Computed values

Crystal & Symmetry & System & Theory & Remark & Electron band mass [m_0] \\
\hline
LiCuO & I4/mmm & +3.38% shear deformation between [110] and [001] & PBE & doubtful & 0.68 \\
Na2In2GeS6 & Cc & +2.25% uniaxial strain along [100] & revPBE & - & 0.30 \\
Ba$_{4}$PbSn$_{5}$O$_{15}$ & P4/mmm & - & PBE & - & 0.17 \\
HfGeO$_{4}$ (hafnium germanate) & Cmmm & -1% (001) biaxial strain & PBE & - & 0.36 \\
Bi2ScAlO6 & P4/mmm & - & PBEsol & - & 0.16 \\
Sr$_{2}$HfZrO$_{6}$ & P2$_{1}$/c & +0.8% (001) biaxial strain & LDA & - & 0.62 \\
W$_{4}$Se$_{5}$Te$_{3}$ & Pm & - & r2SCAN+D3(BJ)-ATM & doubtful & 0.54 \\
InGaAl2Sb4 & Pm & - & PBE & doubtful: the gap is so narrow that the bands may be inverted & 0.04 \\
La$_{2}$ScAlO$_{6}$ & R$\bar{3}$ & - & PBEsol & doubtful & 2.60 \\
HfZrS4 & P-3m1 & -1.6% uniaxial strain along [1-100] & GLLB-SC & - & 0.60 \\
SnSi3O8 & P2/m & +1.5% uniaxial strain along [001] & vdW-DF & - & 0.48 \\
LaYAl2O6 & I-42m & -2.4% uniaxial strain along [100] & PBE & - & 0.63 \\
ScYAl2O6 & Imm2 & - & AM05 & - & 1.45 \\
Mg$_{3}$Ga$_{2}$O$_{5}$Cl$_{2}$ & I4/mmm & - & LDA & - & 0.40 \\
CdZn4S5 & R3m & +2.25% uniaxial strain along [0001], other dimensions held & PBEsol & - & 0.15 \\
WMoS$_{2}$Se$_{2}$ & - & two-dimensional structure & PBEsol & - & 0.46 \\
MgCd$_{2}$ZnTe$_{4}$ & Pm & at 4.5 gigapascals & PBEsol & - & 0.11 \\
Bi$_{2}$YScO$_{6}$ & P3m1 & - & vdW-DF & - & 0.48 \\
cubic perovskite lead metastannate & Pm$\bar{3}$m & at 6 gigapascals & PBE & - & 0.26 \\
Zn$_{4}$SSe$_{2}$Te & P3m1 & +1.6% (0001) biaxial strain & GLLB-SC & - & 0.14 \\
HfWO$_{5}$ & I4mm & - & r2SCAN & - & 0.48 \\
Mg$_{2}$Ti$_{3}$O$_{8}$ & P6$_{3}$mc & - & PBE & - & 2.27 \\
GaAlO$_{3}$ & Cm & +0.75% (100) biaxial strain & PBE & - & 0.32 \\
MgCdZnO$_{3}$ & P2$_{1}$ & (001)-plane biaxial strain: +3%, cell clamped out of plane & r2SCAN & - & 0.24 \\
sinoite (disilicon dinitride oxide) & - & -2.4% uniaxial deformation along [100] & GLLB-SC & - & 0.48 \\
BiSb$_{3}$Pb$_{4}$O$_{14}$ & R$\bar{3}$m & - & PBE & - & 1.48 \\
Li$_{2}$Al$_{2}$SiGe$_{3}$O$_{12}$ & P1 & - & PBE & - & 0.45 \\
BaLa$_{2}$ZrO$_{6}$ & P2$_{1}$/c & ε = -3% along [010], all other strain components zero & PBEsol & - & 0.66 \\
Sn$_{3}$GeSi$_{2}$N$_{8}$ & Pm & - & PBE & - & 0.22 \\
CaTiO$_{3}$ (calcium titanium trioxide) & P4mm & - & LDA & - & 0.59 \\
defect chalcopyrite cadmium aluminum sulfide & I$\bar{4}$ & +1.2% (110) biaxial strain & PBEsol+D3 & - & 0.26 \\
Ga$_{5}$Al$_{3}$S$_{8}$ & P3m1 & - & PBE+D3(BJ) & - & 0.66 \\